compound, space group, system, experimental value, functional, remark, highest zone-center phonon frequency [cm⁻¹]
GdCuO2, #194, "under biaxial strain of -3% in the (0001) plane, other dimensions fixed", -, r²SCAN, without LO-TO splitting, 769
germanium disulphide, #122, +2.4% uniaxial strain parallel to [110], -, r²SCAN, without LO-TO splitting, 405
Ca2SeH2, P-3m1, -, -, PBEsol, without LO-TO splitting, 945
HfTe2, P63mc, -1% biaxial strain in the (0001) plane, -, r²SCAN+rVV10, without LO-TO splitting, 191
LiBiOSe, P4/nmm, -0.75% biaxial strain in the (001) plane, -, PBEsol, without LO-TO splitting, 468
actinium sesquioxide, #164, external pressure of 8 GPa, -, PBEsol, without LO-TO splitting, 436
WRe2S2Se4, #8, -, -, r²SCAN+D3(BJ), without LO-TO splitting, 420
MgCdZnS3, #160, +2% uniaxial strain parallel to [11-20], -, PBEsol, without LO-TO splitting, 356
B3N2P, #119, ε_biax = -1.5% in the (110) plane, -, PBEsol, without LO-TO splitting, 1057
3R graphite (carbon), -, -, "C (diamond, Fd-3m): highest zone-centre phonon 1332 cm⁻¹ (single crystal, T2g, Raman)", r²SCAN+rVV10, without LO-TO splitting, 1590
strontium tin oxide, #63, -0.8% uniaxial strain parallel to [100], -, r²SCAN, without LO-TO splitting, 681
trizinc divanadate, #2, external pressure of 10 GPa, -, r²SCAN, without LO-TO splitting, 885